Calculated properties

BiPaO4 (space group R-3m); r²SCAN; high-frequency dielectric constant ε$_∞$: 6.19; frequency of the lowest Γ-point optical mode: 51 cm⁻¹; ω$_{max}$(Γ) with LO–TO splitting: 593 cm⁻¹; mean polar phonon frequency: 74 cm⁻¹
CdAs$_2$O$_6$ (space group P$\bar{3}$1m); DD-r2SCANH with spin-orbit coupling; calculated band gap E$_g$: 5.47 eV
TlSbS$_2$ (space group C2/c); r2SCAN+rVV10; frequency of the lowest Γ-point optical mode: 21 cm⁻¹; ω$_{max}$(Γ) with LO–TO splitting: 339 cm⁻¹
TlPb2BiTe4 (space group C2/m); r2SCAN+rVV10; crystallographic density D$_x$: 8.00 g/cm3; energy relative to competing phases: 19 meV atom⁻¹; cohesive energy of the solid: 3.04 eV/atom